DFT results

crystal  theory  work of separation [J/m²]  shortest distance across [Å]  interface dipole [eV]
monoclinic SrBiO3(011) on top of 4H SiC(0001)A, fit 2  r²SCAN+rVV10  4.81  1.62  -0.496